[r2SCAN] cubic Ga16Ir7Zr6 (Fm-3m): average volume per atom = 16.2 Å3/atom
[r2SCAN+rVV10] tetragonal InSr2O3Cl (P4/nmm): average volume per atom = 17.2 Å3/atom
[PBEsol] monoclinic Mo2NbHf2C4 (C2/m): formation energy per atom = -0.64 eV per atom
[r2SCAN+rVV10] B2 PdZr, (211) facet: surface energy per unit area = 1.78 J/m^2
[r2SCAN] Si: the Si(001) surface with 1 Br, 1 P and 1 Si added, structure 0e2a53: energy change from the start = -1.30 eV
[HSE06+D3] triclinic Sn4Sc16O19F18 (P1), without spin polarization: calculated smallest direct gap = 2.41 eV, density ρ = 4.52 g/cc
[r2SCAN] tetragonal BiNdOS2 (P4/nmm): average volume per atom = 22.6 Å3/atom
[PBEsol] C: diamond with 1 C and 3 H added, in charge state +1, structure 24ced7: energy change from the start = -0.33 eV